| compound | case | theory | remark | result |
|---|---|---|---|---|
| surface-bound atomic chlorine on rhodium (111) | chlorine in the energetically favored site, area density 1.8 nm⁻² | rev-vdW-DF2 | - | height of Cl above the clean surface's top atoms 1.86 Å; distance from Cl to the nearest Rh 2.43 Å; Bader charge of Cl -0.36 e |
| TS geometry for migration of atomic chlorine into the PtSi(011) surface terminated by Si | axes b < a < c, 1.3 Cl atoms/nm², between its most stable site on the surface and that 2.37 to 4.73 Å deep | rev-vdW-DF2 | the saddle leads to a state with a displaced host atom | height of Cl above the clean surface's top atoms -2.49 Å; distance from Cl to the nearest Si 2.19 Å; distance from Cl to the nearest Pt 2.48 Å; Bader charge of Cl -0.62 e |